Simulation summary

| compound | symmetry | theory | calculated band gap [eV] |
|---|---|---|---|
| monoclinic Te₅Se | #5 | r2SCAN+D4 | 0.18 |